Simulation summary

Within hybrid DFT (HSE06), interstitial N next to interstitial N in wurtzite AlN in P63mc (charge -1, spin 1/2, about C1 symmetry, nucleus: N with 1 N at 1.33 Å and 3 Al at 1.90 to 2.04 Å, part of the defect and with the most spin) is found to have an isotropic ¹⁴N hyperfine coupling a of 16.5 MHz, an axial ¹⁴N hyperfine coupling b (A∥ = a + 2b) of 28.3 MHz, a quadrupole coupling eQVzz/h of ¹⁴N of -5.30 MHz, a field-gradient asymmetry η of 0.42, a net spin on the atom (in its Voronoi cell) of 0.476 electrons and a net s spin on the atom (in its PAW sphere) of 0.012 electrons.

Within hybrid DFT (HSE06), Be on Ga's site next to P on N's site in wurtzite GaN in P63mc (charge 0, spin 1/2, about Cs symmetry, nucleus: N with 1 Be at 1.73 Å and 3 Ga at 1.96 to 1.97 Å, 2.99 Å from the atom with the most spin, mean of 2 alike) is found to have an isotropic ¹⁴N hyperfine coupling a of 10.6 MHz, an axial ¹⁴N hyperfine coupling b (A∥ = a + 2b) of 3.88 MHz, a quadrupole coupling eQVzz/h of ¹⁴N of -0.89 MHz, a field-gradient asymmetry η of 0.72, a net spin on the atom (in its Voronoi cell) of 0.074 electrons and a net s spin on the atom (in its PAW sphere) of 0.004 electrons.

Within r2SCAN on HSE06 geometries, B on N's site next to Si on B's site in h-BN in P63/mmc (at the measured lattice, charge 0, spin 1/2, about Cs symmetry, nucleus: N with 3 B at 1.44 to 1.45 Å, 2.92 Å from the atom with the most spin, mean of 2 alike) (remark: in a test radical the isotropic part was over 25% off the all-electron value) is found to have an isotropic ¹⁴N hyperfine coupling a of 7.63 MHz and an axial ¹⁴N hyperfine coupling b (A∥ = a + 2b) of 1.93 MHz.